Computed values

According to PW91, VNbLi2O6 (space group #146) has a reciprocal of the direction-averaged inverse hole effective mass of 1.944 m_e. According to GFN1-xTB (tight binding), W2Se3S (space group #8) ((100)-plane biaxial strain: +3%) has a reciprocal of the direction-averaged inverse hole effective mass of 0.568 m_e, an E_strain of 20.46 meV/atom and an avg. in-plane stress (+ = tension) of 5.721 GPa. At the DFT-PBE level, Ga5P4As (space group I-4m2) shows a reciprocal of the direction-averaged inverse hole effective mass of 0.171 m_e. At the WC level, CaSrO2 (space group #187) (+2% [1-100] uniaxial strain, lateral dimensions fixed) shows a reciprocal of the direction-averaged inverse hole effective mass of 0.801 m_e. At the rSCAN level, titanium dioxide (space group #225) (at the lattice parameters of HfO2) shows a reciprocal of the direction-averaged inverse hole effective mass of 0.574 m_e. Measurements on unstrained TiO2 (anatase, I41/amd) find a hole mass of 0.8 m_e (298 K). At the GFN1-xTB (tight binding) level, Cu5Cl4Br (space group I4/mmm) shows a reciprocal of the direction-averaged inverse hole effective mass of 1.394 m_e, a modulus of rigidity (Hill average) of 24.54 GPa, a polycrystalline Young's modulus (Hill) of 66.80 GPa, a stiffness matrix element C11 of 112.1 GPa and a stiffness matrix element C12 of 73.76 GPa. At the PBE+D3(BJ) level, zinc-blende AlP (space group F-43m) (+1.6% biaxial strain in the (001) plane, other dimensions held) shows a reciprocal of the direction-averaged inverse hole effective mass of 0.409 m_e, an E_strain of 6.297 meV/atom and an avg. in-plane stress (+ = tension) of 2.988 GPa. According to DFT-PBE, ZrTiSrBaO6 (space group #216) has a reciprocal of the direction-averaged inverse hole effective mass of 1.199 m_e. According to r2SCAN+rVV10, AgCu3O2 (space group R-3m) has a reciprocal of the direction-averaged inverse hole effective mass of 0.528 m_e, a modulus of rigidity (Hill average) of 9.02 GPa, a polycrystalline Young's modulus (Hill) of 26.20 GPa, a stiffness matrix element C11 of 108.2 GPa and a stiffness matrix element C12 of 73.30 GPa. According to DFT-PBEsol, Zn5SSe2Te2 (space group Imm2) (-0.8% uniaxial strain along [100]) has a reciprocal of the direction-averaged inverse hole effective mass of 0.215 m_e, an E_strain of 0.422 meV/atom and an axial stress under uniaxial loading (tensile positive) of -0.615 GPa. According to DFT-PBEsol, Sn2ZnMgO6 (space group #146) (under 2 GPa pressure) has a reciprocal of the direction-averaged inverse hole effective mass of 1.976 m_e. At the PW91 level, AgLiP2S6 (space group #5) ((010)-plane biaxial strain: -1.5%) (remark: doubtful) shows a reciprocal of the direction-averaged inverse hole effective mass of 0.939 m_e.